compound  space group  system  theory  remark  result
tetragonal indium aluminum antimonide (In₂AlSb₃)  #119  gallium replacing aluminum (Ga_Al), site fraction 1/5  PBE  -  computed gap between the highest occupied and lowest unoccupied levels 0.085 eV
tetragonal Cu₄BN₂Cl  #123  -  PBEsol  -  computed gap between the highest occupied and lowest unoccupied levels 0.000 eV
orthorhombic yttrium scandium nitride (YScN₂)  #59  -  LDA  -  computed gap between the highest occupied and lowest unoccupied levels 0.000 eV
GeSb₂Se₂Te₂  -  atomically thin sheet  PBEsol  -  computed gap between the highest occupied and lowest unoccupied levels 0.067 eV
trigonal Si₃Ge₅  #156  -  GFN1-xTB (tight binding)  -  computed gap between the highest occupied and lowest unoccupied levels 0.198 eV
trigonal WMoS₃Se  #156  nitrogen replacing selenium (N_Se), site fraction 1/4  LDA  -  computed gap between the highest occupied and lowest unoccupied levels 0.000 eV
trigonal hafnium titanium sulfide (Hf₂TiS₆)  #164  indium replacing hafnium (In_Hf), In doping level: 25%  HSE06  doubtful: the moment doesn't fit the electron count, so bands are partly filled on this k-mesh  computed gap between the highest occupied and lowest unoccupied levels 0.000 eV; net spin magnetization integrated over the cell 0.750 μB; highest spin moment of any atom 0.273 μB
beta-moly disilicide  -  neutral molybdenum antisite on the silicon site (Mo_Si), periodic cell with 27 atoms  PBEsol  -  computed gap between the highest occupied and lowest unoccupied levels 0.000 eV
monoclinic Mg₂Zn₂SiGeS₈  #12  indium replacing zinc (In_Zn), site fraction 1/4  r2SCAN  -  computed gap between the highest occupied and lowest unoccupied levels 0.000 eV
In2Ga3As3Sb2  Cm  neutral Sb-on-In antisite (next to 1 As and 3 Sb), 30-atom cell  HSE06  -  computed gap between the highest occupied and lowest unoccupied levels 0.000 eV
Cd3Hg3Se2Te4  P1  -  r²SCAN+D3(BJ)  -  computed gap between the highest occupied and lowest unoccupied levels 0.059 eV
orthorhombic Sn₃GeO₈  #71  -  PBE+D3  -  computed gap between the highest occupied and lowest unoccupied levels 0.165 eV
Fe2PdNiSb12  P-1  neutral Fe vacancy (site 2 of 2), 32-atom cell  PBE  -  computed gap between the highest occupied and lowest unoccupied levels 0.000 eV
Sn3Ge4Si3  Cm  neutral Ge vacancy (next to 3 Ge and 1 Si), 30-atom cell  r2SCAN  -  computed gap between the highest occupied and lowest unoccupied levels 0.000 eV
trigonal tin silicide (SnSi₃)  #164  phosphorus replacing silicon (P_Si) (next to 4 Si), site fraction 1/24  HSEsol  -  computed gap between the highest occupied and lowest unoccupied levels 0.000 eV
cubic aluminium nitride  #216  silicon replacing nitrogen (Si_N), site fraction 1/27  PBE0  -  computed gap between the highest occupied and lowest unoccupied levels 0.000 eV; net spin magnetization integrated over the cell 1 μB; highest spin moment of any atom 0.203 μB
Sc2AlN3  Immm  neutral N vacancy (site 2 of 2), 30-atom cell  LDA  -  computed gap between the highest occupied and lowest unoccupied levels 0.000 eV
monoclinic Ge₂Si₃  #12  cobalt replacing silicon (Co_Si) (site 2 of 3), Co doping level: 16.7%  GFN1-xTB (tight binding)  -  computed gap between the highest occupied and lowest unoccupied levels 0.000 eV
Cu2InGaO4  P-3m1  Zn substituting for Cu, 1 in 8  PBEsol  -  computed gap between the highest occupied and lowest unoccupied levels 0.000 eV
hexagonal tungsten sulfide selenide  #187  neutral tungsten vacancy (V_W) (next to 3 S and 3 Se), periodic cell with 36 atoms  r2SCAN  -  computed gap between the highest occupied and lowest unoccupied levels 0.000 eV
rhombohedral magnesium lead selenide (MgPb₃Se₄)  #166  neutral interstitial lead (Pbᵢ), periodic cell with 32 atoms  PBEsol  -  computed gap between the highest occupied and lowest unoccupied levels 0.000 eV
rhombohedral GaAl₃PAs₃  #160  neutral aluminum antisite on the arsenic site (Al_As) (next to 3 Al and 1 Ga), periodic cell with 32 atoms  PBEsol+D3  -  computed gap between the highest occupied and lowest unoccupied levels 0.000 eV
α-LiH2N  I-4  C substituting for N, 12.5% C  HSEsol  -  computed gap between the highest occupied and lowest unoccupied levels 3.059 eV; net spin magnetization integrated over the cell 1 μB; highest spin moment of any atom 0.407 μB
tetragonal copper indium gallium selenide (Cu₂InGaSe₄)  #82  -  WC  -  computed gap between the highest occupied and lowest unoccupied levels 0.016 eV